First-principles data

PBEsol predicts that ZnPb3S4 (No. 215) has a reflectivity at 589 nm of 31.13 %, a n(589 nm) of 3.250, a k (589 nm) of 0.903, a n(193 nm) of 1.328 and a k (193 nm) of 1.678.